[HSEsol] LuIn3Al8Sb12 (P1): net magnetization = 0.00 μ_B/atom
[the study of doping limits (r2SCAN+rVV10, against HSE06's band edges)] GeAs2Te4 (R-3m): n-type Fermi-level pinning position below the conduction band edge = 0.50 eV, p-type pinning level E_pin − E_VBM = -0.12 eV
[r2SCAN+rVV10] KTmBr4 (C2/c): ΔH_f = -2.05 eV atom⁻¹
[r2SCANh] Sr23Sn4VO32 (Cmmm): calculated density = 4.98 g/cm³, signed distance to the hull of all other phases (positive above) = 75 meV atom⁻¹